Calculated properties

Formula & System & Theory & Remark & sum of O atomic spin populations [electrons] & sum of Sn atomic spin populations [electrons] & sum of Zn atomic spin populations [electrons] \\
\hline
cassiterite (tin dioxide) & Zn replacing Sn, charge +2, S = 2, approximately C2v symmetry & HSE06 & a lower, rearranged state exists & 4.05 & -0.06 & 0.01 \\